cyclo-C(CHC)CHCHCHCH_ads at the Mo(110) surface by optB88-vdW//rev-vdW-DF2 (remark: the same calculation in rev-vdW-DF2 missed its lab check) → formation energy (against CH4(g) and H2(g)) 5.42 eV
alpha-quartz silica (space group P3_221), P(O), total magnetic moment 1 μB for q = +2 and 2 μB for q = +1, metastable configuration at q = +2 by HISS (remark: it has rearranged away from the named sites; the spin is unsure; such values missed their lab check) → vertical emission energy if radiative (electron capture at charge +2) 3.65 eV, vertical photoionization energy (hole release from charge +2) 5.33 eV
reaction Ru(MeCp)2* + O* → Ru(cyclo[C(CH2)CHCHCHCH])(MeCp)* + OH* on Ru(0001) by RPBE//rev-vdW-DF2 → activation barrier from the separately adsorbed reactants 1.68 eV
Ge-site P-doped Si3Ge (P-4m2, P/(P+Ge) = 1.56%, N_P = 1.9×10²⁰ cm⁻³), ordered alloy, neutral dopants in a periodic supercell, undoped r2SCAN lattice parameters, without SOC by r²SCAN (remark: the same calculation in HSE06 missed its lab check) → theoretical change in the band gap on doping (between the host-like band edges) -0.020 eV
zinc blende boron phosphide, Na(B) by r²SCAN → distance from the Na atom to its nearest neighbour, P (charge +1) 2.29 Å, displacement of the Na atom from the lattice site (charge +1) 0.72 Å, distance from the Na atom to its nearest neighbour, P (charge 0) 2.30 Å, displacement of the Na atom from the lattice site (charge 0) 0.76 Å, distance from the Na atom to its nearest neighbour, P (charge -1) 2.29 Å, displacement of the Na atom from the lattice site (charge -1) 0.74 Å
amorphous SiO2 capped with amorphous HfO2, O atom (bonded to 3 Hf at 2.04 to 2.16 Å; 1.8 Å from the defect's centre; 3.4 Å into the amorphous HfO2 from the interface) at an O vacancy (charge +2; 2.7 Å into the amorphous HfO2 from the interface) in a stack by HSE06 (remark: one small model of the interface; includes a wider rearrangement of the stack) → intrinsic-atomic-orbital (IAO) charge of O (ground state) -0.77 e
hydrogenated a-SiCN containing 21 atom % H (Si46N32C26H28 supercell), one CH4 molecule, at the bottleneck of one cell, ring of 11 Si, 5 C and 6 N atoms, centered 1.82 Å from the nearest atom of the unperturbed glass, shortest contact H–H 1.73 Å by PBE0-D3(BJ) on r2SCAN+rVV10 geometries (remark: not checked against measurements; the glass is a bond-switching model; for the intact gas, which may also react with the glass) → barrier to permeation (highest point of the easiest path through the glass, relative to the free gas) 0.83 eV
gas-phase electron-impact dissociative ionization e + AlCl2(OH2) → AlCl2⁺ + H2O + 2e by PBE0-D3(BJ)//ωB97X-D3(BJ) (remark: not checked against measurements) → thermochemical threshold energy at 0 K 8.76 eV
gas-phase reaction W(CO)5(SMe2) → W(CO)4(SMe2) + CO by CCSD(T)//PBE0-D3(BJ) → bond dissociation enthalpy at 298 K 168.3 kJ/mol
a-HfO2 (6.7 OH/nm²), reaction O-H* + Hf(OtBu)4 → O-Hf(OtBu)3* + tBuOH (Hf(OtBu)4 = tetrakis(tert-butoxo)hafnium) at a full inhibitor layer of (dimethylamino)trimethylsilane (bound by SiMe3(NMe2) + H* → SiC3H9* + C2H7N; 2.5 per nm²), 10 Pa gas pressure, 1.19 nm² cell by transition-state theory on rev-vdW-DF2//r2SCAN+rVV10 (remark: not checked against measurements; a surface atom is drawn up, over an unknown barrier; from a constrained structure, not a true saddle; one patch of a glass that a learned potential made; the top may be a constrained point on the way into the layer; with estimated vibrations) → log10 of the reverse rate constant in s⁻¹ (250 °C) 10.5, log10 of the reaction probability per collision (250 °C) -18.6
elementary step CH2NC* → CHNC* + H* on the Ni-terminated (100) surface of δ-Ni2Si (axes b < a < c) by RPBE//rev-vdW-DF2 → activation barrier from the adsorbed reactant 0.90 eV
gaseous CoF by ωB97M-V//PBE0-D3(BJ) (remark: spin-contaminated) → ground-state spin multiplicity 3
single gas-phase pair of neutral Kr and Tl atoms, best candidate found for the electronic ground state by scalar-relativistic r2SCAN → highest occupied orbital energy (0.8 Å apart) -2.62 eV, highest occupied orbital energy (0.9 Å apart) -2.48 eV, highest occupied orbital energy (1 Å apart) -2.48 eV, highest occupied orbital energy (1.1 Å apart) -2.54 eV, highest occupied orbital energy (1.2 Å apart) -2.61 eV, highest occupied orbital energy (1.3 Å apart) -2.64 eV
F⁻-mediated splitting of Si(OH)3-OSi(OH)3 (SiO2 model cluster) at its Si–O bond under aqueous conditions, associative pathway, 2 additional explicit waters, etchant concentration 1 mol/L by ωB97M-V/SMD//B3LYP-D4 (remark: this method missed its lab check) → gas-phase electronic part of the Gibbs energy barrier at 25 °C 50.6 kJ/mol, continuum solvation part of the Gibbs energy barrier at 25 °C 1.8 kJ/mol, zero-point part of the Gibbs energy barrier at 25 °C 1.3 kJ/mol, thermal enthalpy part of the Gibbs energy barrier at 25 °C -1.2 kJ/mol, entropic (-TΔS) part of the Gibbs energy barrier at 25 °C 3.0 kJ/mol
sinoite (disilicon dinitride oxide), B(Si), charge +1, spin 1, about C1 symmetry, nucleus: Si with 1 O at 1.61 Å and 3 N at 1.69 to 1.80 Å, 4.28 Å from the atom with the most spin by HSE06 (remark: the isotropic part lacks core polarization) → principal ²⁹Si hyperfine value (smallest in size) 12.0 MHz, principal ²⁹Si hyperfine value (middle in size) 12.2 MHz, principal ²⁹Si hyperfine value (largest in size) 12.4 MHz
clean Co(0001) surface, reaction MoOCl4 → MoCl4* + O*, cell footprint 0.84 nm² by rev-vdW-DF2//r2SCAN+rVV10 (remark: not checked against measurements; other bonds change too; the path was followed in a higher electronic state) → reaction energy (from the separated reactants to the adsorbed products, with the surface annealed) -3.29 eV
diamond cubic silicon, Pt(Si)-C(Si) complex, charge -1, spin 1/2, about Cs symmetry, nucleus: Si with 3 Si at 2.37 Å and 1 Pt at 2.40 Å, 2.4 Å from the atom with the most spin by r2SCAN on HSE06 geometries → net spin on the atom (in its Voronoi cell) 0.184 electrons
Ni adatom on Ni/Si-terminated fluorite NiSi2(110), bulk-truncated surface by RPBE (remark: the same calculation in r2SCAN missed its lab check on pure metals' adatoms; this ideal face wouldn't be stable in equilibrium) → migration barrier (along [-110]) 1.05 eV
initially bare (110) surface of rutile TiO2 after exchanging 7.8 oxygen atoms per square nanometer for 2 chlorine atoms apiece, removal of one surface atom as TiCl4(g), simulation cell with a 1.15 nm² cross-section parallel to the surface by r2SCAN+rVV10 (remark: not checked against measurements; a rebuilt layer, which a real surface needn't reach; an upper bound; sensitive to the slab's thickness) → removal energy (at the easiest site found, with any ligands taken from the surface) 0.27 eV
gaseous C2F5I, name: pentafluoroiodoethane by binary-encounter-Bethe (BEB) theory on Hartree-Fock orbitals with an ωB97M-V threshold (remark: not checked against measurements) → peak total electron-impact ionization cross section 11.5 Å², electron energy at the peak of the ionization cross section 96 eV
reduced-density amorphous InGaZnO4 (ρ = 5.53 g cm⁻³), In atom (bonded to 4 O; to 5 O without the defect; 2.50 Å from the defect) at an O vacancy (charge +2; the missing O was bonded to 2 In and 1 Ga; nearest metals In at 2.1 Å, In at 2.5 Å, Ga at 2.6 Å, Ga at 3.2 Å and Zn at 3.6 Å) by HSE06 on r2SCAN geometries (remark: such values missed their lab check, which had only other elements; a learned potential made the glass; includes a lasting rearrangement of the glass) → quadrupole coupling C_Q of ¹¹⁵In 329 MHz
the reaction CH3CH2CH2CH2* → CH3CH2CH2CH* + H* on Si-terminated C54-TiSi2(111) by harmonic transition-state theory on r2SCAN+rVV10//rev-vdW-DF2 (remark: the same calculation in rev-vdW-DF2 missed its lab check on barriers) → log10 of the forward rate constant in s⁻¹ (200 °C) 4.5, log10 of the forward rate constant in s⁻¹ (300 °C) 6.0, log10 of the forward rate constant in s⁻¹ (400 °C) 7.1, log10 of the backward rate constant in s⁻¹ (300 °C, per site at unit coverages) 9.1
pristine (100) surface of TiN, reaction Ru(PhEt)(Et-chd) → Ru(PhEt)* + Et-chd* (Ru(PhEt)(Et-chd) = (1-ethyl-1,4-cyclohexadiene)(ethylbenzene)ruthenium) at a full inhibitor layer of 3-hexyne (bound by hexyne → C6H9* + ½ H2; 2.8 per nm²), less one molecule per cell,, 10 Pa gas pressure, 1.78 nm² cell by transition-state theory on rev-vdW-DF2//r2SCAN+rVV10 (remark: not checked against measurements; a by-product's leaving isn't counted; a spectator ligand has slipped on or left its metal; from a constrained structure, not a true saddle; with estimated vibrations) → log10 of the net rate per site in s⁻¹, ignoring competing reactions (150 °C) -19.6, log10 of the net rate per site in s⁻¹, ignoring competing reactions (250 °C) -16.1, log10 of the net rate per site in s⁻¹, ignoring competing reactions (350 °C) -13.7
gas-phase NH2⁺ formation via e⁻ + TaF4(NH2) → TaF4 + NH2⁺ + 2e⁻ by PBE0-D3(BJ)//ωB97X-D3(BJ) (remark: not checked against measurements) → thermochemical threshold energy at 0 K 15.23 eV
amorphous In-Ga oxide (In:Ga = 2:1), O atom (bonded to 4 In; 2.94 Å from the defect) at an O vacancy holding two H (charge 0; as two H on metals; the missing O was bonded to 4 In; nearest metals In at 2.1 Å, In at 2.2 Å, In at 2.6 Å, In at 2.6 Å and In at 3.5 Å) by r²SCAN (remark: such values missed their lab check; a learned potential made the glass) → quadrupole coupling C_Q of ¹⁷O -1.55 MHz, field-gradient asymmetry η 0.38
aqueous cleavage of the In-O bond of [In(OH)3-OSi(OH)3]⁻ (a cluster model of a silicate of In) by acid hydrolysis with H3O⁺, 3 more waters included explicitly, 1 mol dm⁻³ etchant, proceeds by hydrolysis by r2SCAN-D4/SMD//B3LYP-D4 (remark: this method missed its lab check; includes the metal's uptake of water; the metal may hold too few waters; forms with a further bridge, which can be much lower, were left out) → Gibbs energy of the reactant complex relative to the separated reactants (25 °C) -54.7 kJ/mol, Gibbs energy of the transition state relative to the separated reactants (In-O breaks, 25 °C) -17.8 kJ/mol, Gibbs energy of the product complex relative to the separated reactants (25 °C) -45.6 kJ/mol
an isolated pair of neutral Se and Zr atoms, lowest electronic state found, the interaction energy over the bare nuclei's repulsion by scalar-relativistic r2SCAN (remark: not checked against measurements; r2SCAN's free Zr atom has a configuration that isn't the lowest in CCSD(T)) → screening function (1.6 Å apart) 0.000852, screening function (1.8 Å apart) 6.88e-05, screening function (2 Å apart) -0.000358, screening function (2.2 Å apart) -0.000562
glassy In2O3, O atom (bonded to 4 In; 3.04 Å from the defect) at interstitial H (charge -1; as H on metal; nearest metals In at 1.9 Å, In at 2.0 Å, In at 2.8 Å, In at 2.8 Å and In at 3.1 Å) by HSE06 on r2SCAN geometries (remark: such values missed their lab check; a learned potential made the glass; usually not the lowest form at this charge; includes a lasting rearrangement of the glass) → quadrupole coupling C_Q of ¹⁷O -2.49 MHz
a-Si3N4 slab terminated by NH2 (4.3 nm⁻²) and NH (4.3 nm⁻²), methoxo(methyl)bis(methylcyclopentadienyl)hafnium adsorbed on a full inhibitor layer of acetic acid (bound by AcOH + NH2* → C2H3O2* + NH3; 4.3 per nm²), cell footprint 1.16 nm² by optB88-vdW//r2SCAN+rVV10 (remark: not checked against measurements; one patch of a glass that a learned potential made; the slab has a lower form) → molecular adsorption energy (negative if bound) -1.11 eV
bond scission of adsorbed CH2C that gives CHC* and H* on rhodium (111) by RPBE//rev-vdW-DF2 (remark: not checked against measurements) → reaction energy (each species adsorbed separately) 0.49 eV
gas-phase ligand exchange Ti(N(CH3)2)4 + Si2H6 → TiH(N(CH3)2)3 + CH3N(CH3)SiH2SiH3 by ωB97M-V//ωB97X-D3(BJ) (remark: not checked against measurements; the saddle lies below the separated products) → activation enthalpy at 298 K (from separated reactants, singlet path) 42.2 kJ/mol
6-atom Pt nanocluster on ML h-BN, most stable cluster geometry obtained, surface reaction not included by rev-vdW-DF2 (remark: the same calculation in r2SCAN+rVV10 missed its lab check; the program warned about an electronic state; a cluster changed between flat and heaped in this method; the flat form isn't level) → binding energy per atom against free atoms (positive if bound) 3.76 eV